[DFT-r2SCAN] zircon-type lutetium vanadate (space group I4_1/amd), Au on the vanadium site, 1 in 8 (remark: doubtful: two programs disagree under PBEsol): ΔE_sub = 12.64 eV
[DFT-PBEsol] MgAs2 (space group I4_122), Be on the Mg site, 1 in 16: ΔE_sub = 1.09 eV
[DFT (LDA)] InGa5P4As2 (space group C222), Zn substituting for Ga (site 1 of 3), 1 in 10 (remark: doubtful: it includes the strain energy of another functional's geometry): ΔE_sub = 0.75 eV
[DFT-r2SCAN] scheelite-type CaMoO4 (space group I41/a), S substituting for O, 1 in 16: ΔE_sub = 3.66 eV
[rev-vdW-DF2] stannite Ag2CdGeSe4 (space group I-42m), Hg on the Ag site, 1 in 8 (remark: doubtful: it includes the strain energy of another functional's geometry): ΔE_sub = 0.35 eV
[AM05] Cd7S6Se (space group R3m), As substituting for S (site 2 of 6), 1 in 18 (remark: doubtful: it includes the strain energy of another functional's geometry): ΔE_sub = 2.39 eV
[mBEEF] In6GaP7 (space group P1), S on the P site (site 2 of 4), 1 in 14 (remark: doubtful: it includes the strain energy of another functional's geometry): ΔE_sub = 0.39 eV
[DFT-HSE06] LaScGa6 (space group P4/mmm), Hg on the Ga site (next to 8 Ga and 4 La), 1 in 24: ΔE_sub = 0.28 eV
[DFT-PBEsol] ZnInAlTe4 (space group I-4), Tl substituting for In, 1 in 8: ΔE_sub = 0.68 eV
[DFT-HSE06] Zn2SbNi3O8 (space group R-3m), Ga substituting for Zn, 1 in 4 (remark: not the ground state; doubtful: it includes the strain energy of another functional's geometry): ΔE_sub = -1.83 eV
[DFT-HSE06] La9In3O2 (space group P-3m1), Ge on the In site (site 2 of 2), 1 in 6: ΔE_sub = 0.18 eV
[DFT-HSE06] Ba3Zn2Sn2 (space group C2/m), Al substituting for Zn, 1 in 8: ΔE_sub = 0.10 eV
[DFT-HSE06] chalcopyrite magnesium germanium diarsenide, P on the Ge site, 1 in 8 (remark: doubtful: it includes the strain energy of another functional's geometry): ΔE_sub = 1.58 eV
[PET-OMat-S (machine-learned potential)] Cu4GaP10 (space group R3m), Ag on the Cu site (6-fold site), 1 in 8: ΔE_sub = 0.12 eV
[PET-OMat-S (machine-learned potential)] PdCo3SiGe3 (space group Cm), Cu on the Pd site, 1 in 4: ΔE_sub = 0.83 eV
[r2SCAN+rVV10] tetragonal PbTiO3 (space group P4mm), Mn substituting for Ti, 1 in 8: ΔE_sub = 4.38 eV